Th2Se3 (Pnma): theory against experiment

Formation energy
- calculated, r2SCAN: -1.962 eV/atom
- calculated, r2SCAN+rVV10: -1.975 eV/atom
- measured: -936 kJ/mol, or -1.94 eV/atom (formation enthalpy, 298 K, static bomb calorimetry)